Computed values

SbVTe4, free-standing 2D crystal, uniaxial ΔL/L0 = -1.5% along the in-plane direction orthogonal to a shortest lattice vector by PBEsol => calculated E_gap 0.00 eV
CdZnTe2 (space group R3m), (0001) in-plane biaxial strain of -4.5%, no out-of-plane cell relaxation by HSE06@PBE => calculated E_gap 1.77 eV